First-principles data

When Si2O3Se (C2) is calculated with r²SCAN+rVV10, the average volume per atom is 17.0 Å^3/atom. We ran r²SCAN+U on Cu2Mn2Mo3O12 (P212121) and found that its density ρ is 4.78 g/cc and its energy above the lowest-energy combination of other phases is 40 meV atom⁻¹. When Cu2ReCl6 (R-3) is calculated with HSE, the calculated energy band gap is 2.14 eV. We ran r²SCAN on Nb5Re3 (Im-3m) and found that its average volume per atom is 16.6 Å^3/atom. We ran r²SCAN, for its lowest face on RbW30Mo12Bi4 (P4/mmm) and found that its E_surf is 0.26 J/m^2 and its electron work function is 1.73 eV. When a neutral copper monovacancy in Ca2CuSbTe (P63/mmc) (Cu-rich regime) is calculated with r²SCAN+rVV10, the E_f is -0.05 eV. When A-type Y2O3 (P-3m1) is calculated with r²SCAN, the G-modulus is 52 GPa and the E-modulus is 140 GPa. As measured, Y2O3 (cubic, Ia-3) has a shear modulus of 66.3 GPa and a Young's modulus of 165 GPa (ceramic). We ran r²SCAN on GdPaZr6O16 (I-4m2) (remark: the magnetic order is undecided) and found that its magnetization M is 0.29 μ_B/atom.